{"compound": "rutile TiO2", "system": "(110) film strained 50% of the way to the lattice of IrO2, space group Cmm2", "method": "r2SCAN+rVV10", "remark": "not checked against measurements", "average bond length at the Ti sites [angstrom]": 1.955, "smallest nearest-neighbor distance around Ti [angstrom]": 1.893, "effective number of nearest neighbors around Ti": 5.7, "largest Ti displacement magnitude u_max from ideal positions [angstrom]": 0.11, "largest O displacement magnitude u_max from ideal positions [angstrom]": 0.01}
{"compound": "anatase cell of 8 TiO2 units with 1 of its titanium atoms replaced by hafnium", "system": "epitaxial (101) film, 0% in-plane biaxial strain, P-42m symmetry", "method": "r2SCAN+rVV10", "remark": "not checked against measurements", "average bond length at the Ti sites [angstrom]": 1.949, "smallest nearest-neighbor distance around Ti [angstrom]": 1.900, "effective number of nearest neighbors around Ti": 5.9, "largest Ti displacement magnitude u_max from ideal positions [angstrom]": 0.07, "average bond length at the Hf sites [angstrom]": 2.047, "smallest nearest-neighbor distance around Hf [angstrom]": 2.026}
{"compound": "anatase cell of 8 TiO2 units with 2 of its titanium atoms replaced by germanium", "system": "one SQS realization, zero-stress geometry, s.g. C2/m", "method": "r2SCAN+rVV10", "remark": "not checked against measurements", "average bond length at the Ti sites [angstrom]": 1.943, "effective number of nearest neighbors around Ti": 6, "average bond length at the Ge sites [angstrom]": 1.894, "effective number of nearest neighbors around Ge": 6}
{"compound": "brookite TiO2 with 1 Sr for Ti and 1 O vacancy in 16 formula units", "system": "lowest arrangement found, stress-free, space group P1", "method": "r2SCAN+rVV10", "remark": "not checked against measurements; the brookite cell is partly reconstructed; the brookite cell's phonons weren't tested", "average bond length at the Ti sites [angstrom]": 1.930, "effective number of nearest neighbors around Ti": 5.4, "average bond length at the Sr sites [angstrom]": 2.458, "effective number of nearest neighbors around Sr": 5.5}
{"compound": "brookite TiO2 with 1 Al for Ti and 1 Cl for O in 8 formula units", "system": "lowest-energy config. found, stress σ = 0, s.g. P1", "method": "r2SCAN+rVV10", "remark": "not checked against measurements; the brookite cell's phonons weren't tested", "average bond length at the Ti sites [angstrom]": 1.931, "effective number of nearest neighbors around Ti": 5.3, "average bond length at the Al sites [angstrom]": 1.894, "effective number of nearest neighbors around Al": 5.2}
{"compound": "anatase TiO2 co-doped with 2 La on Ti and 2 F on O sites per 8 formula units", "system": "lowest-energy configuration in the search, zero-stress geometry, symmetry P-1", "method": "r2SCAN+rVV10", "remark": "not checked against measurements; the anatase cell is partly reconstructed", "average bond length at the Ti sites [angstrom]": 1.906, "smallest nearest-neighbor distance around Ti [angstrom]": 1.812, "effective number of nearest neighbors around Ti": 5.3, "largest Ti displacement magnitude u_max from ideal positions [angstrom]": 0.54, "average bond length at the La sites [angstrom]": 2.442, "smallest nearest-neighbor distance around La [angstrom]": 2.340}
{"compound": "Mg/Sb co-substituted anatase TiO2 with 1 Mg and 2 Sb on the Ti sublattice per 8 f.u.", "system": "lowest-energy config. found, stress σ = 0, s.g. P2", "method": "r2SCAN+rVV10", "remark": "not checked against measurements", "average bond length at the Ti sites [angstrom]": 1.944, "smallest nearest-neighbor distance around Ti [angstrom]": 1.850, "effective number of nearest neighbors around Ti": 5.7, "largest Ti displacement magnitude u_max from ideal positions [angstrom]": 0.09, "average bond length at the Sb sites [angstrom]": 1.971, "smallest nearest-neighbor distance around Sb [angstrom]": 1.943}
{"compound": "Ca/Ta co-substituted anatase TiO2 with 1 Ca and 2 Ta on the Ti sublattice per 8 f.u.", "system": "lowest-energy config. found, stress σ = 0, s.g. P1", "method": "r2SCAN+rVV10", "remark": "not checked against measurements", "average bond length at the Ti sites [angstrom]": 1.933, "effective number of nearest neighbors around Ti": 5.5, "average bond length at the Ta sites [angstrom]": 1.971, "effective number of nearest neighbors around Ta": 5.9, "average bond length at the Ca sites [angstrom]": 2.275, "effective number of nearest neighbors around Ca": 5.7}
{"compound": "rutile TiO2 with 1 Mg for Ti and 2 F for O in 16 formula units", "system": "lowest arrangement found, stress-free, space group C2/m", "method": "r2SCAN+rVV10", "remark": "not checked against measurements", "average bond length at the Ti sites [angstrom]": 1.947, "smallest nearest-neighbor distance around Ti [angstrom]": 1.828, "effective number of nearest neighbors around Ti": 5.8, "largest Ti displacement magnitude u_max from ideal positions [angstrom]": 0.17, "average bond length at the Mg sites [angstrom]": 2.013, "smallest nearest-neighbor distance around Mg [angstrom]": 2.007}
{"compound": "anatase polymorph of TiO2", "system": "epitaxial (112) film, +2% in-plane biaxial strain, C2/c symmetry", "method": "r2SCAN+rVV10", "remark": "not checked against measurements", "average bond length at the Ti sites [angstrom]": 1.954, "smallest nearest-neighbor distance around Ti [angstrom]": 1.936, "effective number of nearest neighbors around Ti": 6, "largest Ti displacement magnitude u_max from ideal positions [angstrom]": 0.04, "largest O displacement magnitude u_max from ideal positions [angstrom]": 0.04}
{"compound": "α-PbO2-structured TiO2 with 1 Sc_Ti and 1 P_Ti substitutions in 8 formula units", "system": "lowest-energy config. found, stress σ = 0, s.g. P1", "method": "r2SCAN+rVV10", "remark": "not checked against measurements; the α-PbO2-type cell is partly reconstructed; the α-PbO2-type cell's phonons weren't tested", "average bond length at the Ti sites [angstrom]": 1.920, "effective number of nearest neighbors around Ti": 5, "average bond length at the P sites [angstrom]": 1.562, "effective number of nearest neighbors around P": 4, "average bond length at the Sc sites [angstrom]": 2.111, "effective number of nearest neighbors around Sc": 5.6}
{"compound": "anatase TiO2 with 1 Ce for Ti in 8 formula units", "system": "stress-free, space group Cmm2", "method": "r2SCAN+rVV10", "remark": "not checked against measurements", "average bond length at the Ti sites [angstrom]": 1.940, "effective number of nearest neighbors around Ti": 5.7, "average bond length at the Ce sites [angstrom]": 2.206, "effective number of nearest neighbors around Ce": 5.8}
{"compound": "α-PbO2-type TiO2 with 1 Dy for Ti and 1 F for O in 8 formula units", "system": "lowest arrangement found, stress-free, space group P1", "method": "r2SCAN+rVV10", "remark": "not checked against measurements; the α-PbO2-type cell is partly reconstructed; the α-PbO2-type cell's phonons weren't tested", "average bond length at the Ti sites [angstrom]": 1.935, "effective number of nearest neighbors around Ti": 5.3, "average bond length at the Dy sites [angstrom]": 2.206, "effective number of nearest neighbors around Dy": 5.8}
{"compound": "anatase TiO2 with 1 Te for Ti in 16 formula units", "system": "stress-free, space group C2", "method": "r2SCAN+rVV10", "remark": "not checked against measurements; functionals give different space groups", "average bond length at the Ti sites [angstrom]": 1.949, "smallest nearest-neighbor distance around Ti [angstrom]": 1.852, "effective number of nearest neighbors around Ti": 5.9, "largest Ti displacement magnitude u_max from ideal positions [angstrom]": 0.11, "average bond length at the Te sites [angstrom]": 2.066, "smallest nearest-neighbor distance around Te [angstrom]": 1.986}
{"compound": "In/Ta co-substituted anatase TiO2 with 2 In and 2 Ta on the Ti sublattice per 8 f.u.", "system": "lowest-energy configuration in the search, zero-stress geometry, symmetry P-1", "method": "r2SCAN+rVV10", "remark": "not checked against measurements", "average bond length at the Ti sites [angstrom]": 1.957, "smallest nearest-neighbor distance around Ti [angstrom]": 1.843, "effective number of nearest neighbors around Ti": 5.8, "largest Ti displacement magnitude u_max from ideal positions [angstrom]": 0.17, "average bond length at the In sites [angstrom]": 2.118, "smallest nearest-neighbor distance around In [angstrom]": 2.078}
{"compound": "rutile TiO2 supercell (8 formula units) with 6 Hf substituting for Ti", "system": "single quasirandom supercell with Cm symmetry at zero stress", "method": "r2SCAN+rVV10", "remark": "not checked against measurements", "average bond length at the Ti sites [angstrom]": 1.966, "smallest nearest-neighbor distance around Ti [angstrom]": 1.880, "effective number of nearest neighbors around Ti": 5.6, "largest Ti displacement magnitude u_max from ideal positions [angstrom]": 0.15, "average bond length at the Hf sites [angstrom]": 2.077, "smallest nearest-neighbor distance around Hf [angstrom]": 2.049}